{"formula": "ScFe₆Ga₆", "sg": "Immm, No. 71", "xc": "PBE", "density [g cm⁻³]": 7.34, "cohesive energy of the solid [eV per atom]": 4.11, "DOS at the Fermi level [per eV per atom]": 0.58}